Relaxed structures from a DFT study of VAl3 (I4/mmm); D022 structure, in shear on (001) along [110]

They can include metastable forms, forms that only their symmetry keeps from distorting, and reference structures, such as a clean host or a free molecule. Many lattices were held, and may come from another functional.

The crystal (VAl3), relaxed in r2SCAN with its shear strain held at 1.4% and its other strains free:
{"group": "C2/m", "cell": {"a": 5.292, "b": 5.292, "c": 4.864, "beta": 122.15}, "sites": [["Al", "2b", 0, 0.5, 0], ["Al", "4h", 0, 0.2493, 0.5], ["V", "2a", 0, 0, 0]]}

The crystal (VAl3), relaxed in r2SCAN with its shear strain held at 3.5% and its other strains free:
{"group": "C2/m", "cell": {"a": 5.292, "b": 5.293, "c": 4.822, "beta": 121.26}, "sites": [["Al", "2b", 0, 0.5, 0], ["Al", "4h", 0, 0.2483, 0.5], ["V", "2a", 0, 0, 0]]}

The crystal (VAl3), relaxed in r2SCAN with its shear strain held at 7% and its other strains free:
{"group": "C2/m", "cell": {"a": 5.292, "b": 5.295, "c": 4.76, "beta": 119.69}, "sites": [["Al", "2b", 0, 0.5, 0], ["Al", "4h", 0, 0.2467, 0.5], ["V", "2a", 0, 0, 0]]}

The crystal (VAl3), relaxed in r2SCAN with its shear strain held at 10.5% and its other strains free:
{"group": "C2/m", "cell": {"a": 5.292, "b": 5.298, "c": 4.71, "beta": 118.03}, "sites": [["Al", "2b", 0, 0.5, 0], ["Al", "4h", 0, 0.2451, 0.5], ["V", "2a", 0, 0, 0]]}

The crystal (VAl3), relaxed in r2SCAN with its shear strain held at 14% and its other strains free:
{"group": "C2/m", "cell": {"a": 5.291, "b": 5.303, "c": 4.669, "beta": 116.31}, "sites": [["Al", "2b", 0, 0.5, 0], ["Al", "4h", 0, 0.2437, 0.5], ["V", "2a", 0, 0, 0]]}

The crystal (VAl3), relaxed in r2SCAN with its shear strain held at 17.5% and its other strains free:
{"group": "C2/m", "cell": {"a": 5.294, "b": 5.307, "c": 4.638, "beta": 114.54}, "sites": [["Al", "2b", 0, 0.5, 0], ["Al", "4h", 0, 0.2423, 0.5], ["V", "2a", 0, 0, 0]]}

The crystal (VAl3), relaxed in r2SCAN with its shear strain held at 21% and its other strains free:
{"group": "C2/m", "cell": {"a": 5.299, "b": 5.302, "c": 4.621, "beta": 112.72}, "sites": [["Al", "2b", 0, 0.5, 0], ["Al", "4h", 0, 0.2411, 0.5], ["V", "2a", 0, 0, 0]]}

The crystal (VAl3), relaxed in r2SCAN with its shear strain held at 28% and its other strains free:
{"group": "C2/m", "cell": {"a": 5.321, "b": 5.275, "c": 4.622, "beta": 109.04}, "sites": [["Al", "2b", 0, 0.5, 0], ["Al", "4h", 0, 0.2404, 0.5], ["V", "2a", 0, 0, 0]]}

The crystal (VAl3), relaxed in r2SCAN with its shear strain held at 24.5% and its other strains free:
{"group": "C2/m", "cell": {"a": 5.307, "b": 5.29, "c": 4.619, "beta": 110.86}, "sites": [["Al", "2b", 0, 0.5, 0], ["Al", "4h", 0, 0.2407, 0.5], ["V", "2a", 0, 0, 0]]}

The crystal (VAl3), relaxed in PBEsol with its shear strain held at 1.4% and its other strains free:
{"group": "C2/m", "cell": {"a": 5.29, "b": 5.29, "c": 4.869, "beta": 122.09}, "sites": [["Al", "2d", 0, 0.5, 0.5], ["Al", "4g", 0, 0.2493, 0], ["V", "2c", 0, 0, 0.5]]}

The crystal (VAl3), relaxed in PBEsol with its shear strain held at 3.5% and its other strains free:
{"group": "C2/m", "cell": {"a": 5.29, "b": 5.291, "c": 4.827, "beta": 121.2}, "sites": [["Al", "2d", 0, 0.5, 0.5], ["Al", "4g", 0, 0.2483, 0], ["V", "2c", 0, 0, 0.5]]}

The crystal (VAl3), relaxed in PBEsol with its shear strain held at 7% and its other strains free:
{"group": "C2/m", "cell": {"a": 5.29, "b": 5.293, "c": 4.765, "beta": 119.64}, "sites": [["Al", "2d", 0, 0.5, 0.5], ["Al", "4g", 0, 0.2466, 0], ["V", "2c", 0, 0, 0.5]]}

The crystal (VAl3), relaxed in PBEsol with its shear strain held at 10.5% and its other strains free:
{"group": "C2/m", "cell": {"a": 5.29, "b": 5.296, "c": 4.715, "beta": 117.98}, "sites": [["Al", "2d", 0, 0.5, 0.5], ["Al", "4g", 0, 0.245, 0], ["V", "2c", 0, 0, 0.5]]}

The crystal (VAl3), relaxed in PBEsol with its shear strain held at 14% and its other strains free:
{"group": "C2/m", "cell": {"a": 5.29, "b": 5.302, "c": 4.673, "beta": 116.26}, "sites": [["Al", "2d", 0, 0.5, 0.5], ["Al", "4g", 0, 0.2435, 0], ["V", "2c", 0, 0, 0.5]]}

The crystal (VAl3), relaxed in PBEsol with its shear strain held at 17.5% and its other strains free:
{"group": "C2/m", "cell": {"a": 5.293, "b": 5.308, "c": 4.642, "beta": 114.5}, "sites": [["Al", "2b", 0, 0.5, 0], ["Al", "4h", 0, 0.242, 0.5], ["V", "2a", 0, 0, 0]]}

The crystal (VAl3), relaxed in PBEsol with its shear strain held at 21% and its other strains free:
{"group": "C2/m", "cell": {"a": 5.299, "b": 5.3, "c": 4.627, "beta": 112.67}, "sites": [["Al", "2b", 0, 0.5, 0], ["Al", "4h", 0, 0.241, 0.5], ["V", "2a", 0, 0, 0]]}

The crystal (VAl3), relaxed in PBEsol with its shear strain held at 28% and its other strains free:
{"group": "C2/m", "cell": {"a": 5.322, "b": 5.277, "c": 4.623, "beta": 109.02}, "sites": [["Al", "2b", 0, 0.5, 0], ["Al", "4h", 0, 0.2402, 0.5], ["V", "2a", 0, 0, 0]]}

The crystal (VAl3), relaxed in PBEsol with its shear strain held at 31.5% and its other strains free:
{"group": "C2/m", "cell": {"a": 5.334, "b": 5.271, "c": 4.622, "beta": 107.21}, "sites": [["Al", "2b", 0, 0.5, 0], ["Al", "4h", 0, 0.24, 0.5], ["V", "2a", 0, 0, 0]]}

The crystal (VAl3), relaxed in PBEsol with its shear strain held at 24.5% and its other strains free:
{"group": "C2/m", "cell": {"a": 5.309, "b": 5.289, "c": 4.623, "beta": 110.83}, "sites": [["Al", "2b", 0, 0.5, 0], ["Al", "4h", 0, 0.2405, 0.5], ["V", "2a", 0, 0, 0]]}

The crystal (VAl3), relaxed in RPBE with its shear strain held at 1.4% and its other strains free:
{"group": "C2/m", "cell": {"a": 5.366, "b": 5.366, "c": 4.937, "beta": 122.11}, "sites": [["Al", "2b", 0, 0.5, 0], ["Al", "4h", 0, 0.2493, 0.5], ["V", "2a", 0, 0, 0]]}

The crystal (VAl3), relaxed in RPBE with its shear strain held at 3.5% and its other strains free:
{"group": "C2/m", "cell": {"a": 5.366, "b": 5.367, "c": 4.894, "beta": 121.22}, "sites": [["Al", "2b", 0, 0.5, 0], ["Al", "4h", 0, 0.2483, 0.5], ["V", "2a", 0, 0, 0]]}

The crystal (VAl3), relaxed in RPBE with its shear strain held at 7% and its other strains free:
{"group": "C2/m", "cell": {"a": 5.367, "b": 5.369, "c": 4.831, "beta": 119.66}, "sites": [["Al", "2b", 0, 0.5, 0], ["Al", "4h", 0, 0.2466, 0.5], ["V", "2a", 0, 0, 0]]}

The crystal (VAl3), relaxed in RPBE with its shear strain held at 10.5% and its other strains free:
{"group": "C2/m", "cell": {"a": 5.368, "b": 5.373, "c": 4.78, "beta": 118.02}, "sites": [["Al", "2b", 0, 0.5, 0], ["Al", "4h", 0, 0.2449, 0.5], ["V", "2a", 0, 0, 0]]}

The crystal (VAl3), relaxed in RPBE with its shear strain held at 14% and its other strains free:
{"group": "C2/m", "cell": {"a": 5.37, "b": 5.378, "c": 4.738, "beta": 116.31}, "sites": [["Al", "2b", 0, 0.5, 0], ["Al", "4h", 0, 0.2433, 0.5], ["V", "2a", 0, 0, 0]]}

The crystal (VAl3), relaxed in RPBE with its shear strain held at 17.5% and its other strains free:
{"group": "C2/m", "cell": {"a": 5.374, "b": 5.382, "c": 4.707, "beta": 114.54}, "sites": [["Al", "2b", 0, 0.5, 0], ["Al", "4h", 0, 0.242, 0.5], ["V", "2a", 0, 0, 0]]}

The crystal (VAl3), relaxed in RPBE with its shear strain held at 21% and its other strains free:
{"group": "C2/m", "cell": {"a": 5.381, "b": 5.376, "c": 4.692, "beta": 112.72}, "sites": [["Al", "2b", 0, 0.5, 0], ["Al", "4h", 0, 0.241, 0.5], ["V", "2a", 0, 0, 0]]}

The crystal (VAl3), relaxed in RPBE with its shear strain held at 28% and its other strains free:
{"group": "C2/m", "cell": {"a": 5.41, "b": 5.35, "c": 4.689, "beta": 109.1}, "sites": [["Al", "2b", 0, 0.5, 0], ["Al", "4h", 0, 0.2402, 0.5], ["V", "2a", 0, 0, 0]]}

The crystal (VAl3), relaxed in RPBE with its shear strain held at 31.5% and its other strains free:
{"group": "C2/m", "cell": {"a": 5.424, "b": 5.344, "c": 4.688, "beta": 107.31}, "sites": [["Al", "2b", 0, 0.5, 0], ["Al", "4h", 0, 0.2401, 0.5], ["V", "2a", 0, 0, 0]]}

The crystal (VAl3), relaxed in RPBE with its shear strain held at 24.5% and its other strains free:
{"group": "C2/m", "cell": {"a": 5.395, "b": 5.362, "c": 4.689, "beta": 110.91}, "sites": [["Al", "2b", 0, 0.5, 0], ["Al", "4h", 0, 0.2405, 0.5], ["V", "2a", 0, 0, 0]]}
